DFT results

r2SCAN run on BaSrGeAs2 [No. 4] finished: enthalpy of formation = -1.1 eV per atom
PET-MAD-S 1.6 (machine-learned potential) run on V2MoSi(110) [No. 40], 9.6 Å thick layer finished: surface energy γ = 2.9 J/m²
HSE06 run on CdSn5Se6(010) [No. 12], 18.8 Å thick layer finished: electron affinity (EA) = 4.2 eV
HSE06 run on MgRuIn2 [Cmcm], (110) surface, 9.7 Å film (remark: doubtful: it includes the strain energy of another functional's geometry) finished: surface energy γ = 1.3 J/m²
HSE06 run on WCuAl(0001) [No. 151], 4.2 Å thick layer finished: WF = 4.6 eV
PBEsol run on Hg2ZnS3(010) [No. 36], 7.0 Å thick layer finished: electron affinity (EA) = 4.6 eV
PBEsol run on Mo4W2Si3 [C2] finished: enthalpy of formation = 0.4 eV per atom
HSE06 run on Ga3Al4BN8 [No. 8], Sn-for-Ga substitution (SnGa) (site 2 of 2), 1 out of 12 finished: a = 9.942 angstrom, b = 6.158 angstrom, lattice constant c = 7.271 angstrom, average distance from the dopant site to its 4 nearest neighbors = 2.055 angstrom, volume change per atom = 1.095 %